First-principles data

Q: What does MS-B86bl give for In(Au) (site 1 of 3) in Y4Au3Al in Pmm2, #25 (1 of 12 replaced)?
A: The density of states within about 0.4 eV of the Fermi level is 0.802 states/eV per atom.

Q: What does GGA-PBEsol give for Y2Ir3GaSi4 in P-4m2, #115?
A: The density of states within about 0.4 eV of the Fermi level is 0.477 states/eV per atom.

Task: estimate the r²SCAN result for a neutral La vacancy (next to 3 P and 3 S) in La8P4S3 in C2/m (30-atom cell).
Answer: density of states within about 0.4 eV of the Fermi level 0.499 states/eV per atom

Q: What does r²SCAN+SOC give for TaSi2 in P3212, #153?
A: The density of states within about 0.4 eV of the Fermi level is 0.282 states/eV per atom.

Q: What does HSE give for BaMgPt2In in I-4m2, #119?
A: The density of states within about 0.4 eV of the Fermi level is 0.402 states/eV per atom, the shear modulus (Hill average) is 23.20 GPa, the Young's modulus (Hill average) is 63.05 GPa, the elastic constant C11 is 99.07 GPa, the elastic constant C12 is 49.55 GPa and the elastic constant C13 is 65.39 GPa.

Task: estimate the r²SCAN+rVV10 result for Zr(Hf) in Hf2TiNi in P4/mmm, #123 (1 of 16 replaced) (remark: doubtful: the cell isn't fully relaxed).
Answer: density of states within about 0.4 eV of the Fermi level 0.819 states/eV per atom

Task: estimate the N12 result for Na(Ba) (site 2 of 2) in 6H-BaFeO3 in P63/mmc, #194 (1 of 6 replaced).
Answer: density of states within about 0.4 eV of the Fermi level 0.337 states/eV per atom, spin polarisation near the Fermi level -27.50 %, net spin moment of the cell 20.73 μB and largest spin moment on one atom 3.452 μB

Task: estimate the GFN1-xTB (tight binding) result for Se substituting for S (3-fold site) in Mo6TlS8 in R-3 (1 in 16).
Answer: density of states within about 0.4 eV of the Fermi level 1.022 states/eV per atom

Task: estimate the HSE result for Sn(Mg) in MgZrRhZn in F-43m, #216 (1 of 8 replaced).
Answer: density of states within about 0.4 eV of the Fermi level 0.473 states/eV per atom

Task: estimate the HSE result for Cl(O) in Y2AuP2O in C2/m, #12 (1 of 6 replaced).
Answer: density of states within about 0.4 eV of the Fermi level 0.133 states/eV per atom

Task: estimate the HSE result for V4Cr3Ru in Pmmm, #47.
Answer: density of states within about 0.4 eV of the Fermi level 0.512 states/eV per atom

Q: What does GGA-PBEsol give for neutral N(i) in Co3Ga2Al in P4/mmm, #123 (24-atom simulation cell)?
A: The density of states within about 0.4 eV of the Fermi level is 0.558 states/eV per atom, the spin polarisation near the Fermi level is 9.18 %, the net spin moment of the cell is 3.975 μB and the largest spin moment on one atom is 0.593 μB.

Q: What does r²SCAN give for V4Pd4AgAu3 in C2, #5?
A: The density of states within about 0.4 eV of the Fermi level is 0.854 states/eV per atom, the spin polarisation near the Fermi level is 34.17 % and the largest spin moment on one atom is 1.478 μB.

Q: What does r²SCAN give for neutral V(Nb) in Nb6RuAu in Pm-3, #200 (32-atom simulation cell)?
A: The density of states within about 0.4 eV of the Fermi level is 0.816 states/eV per atom.

Task: estimate the HSE result for Ti7TaC4 in R3m, #160.
Answer: density of states within about 0.4 eV of the Fermi level 0.396 states/eV per atom

Q: What does BEEF-vdW give for SrLaAg2Ge2 in P-3m1?
A: The density of states within about 0.4 eV of the Fermi level is 0.625 states/eV per atom.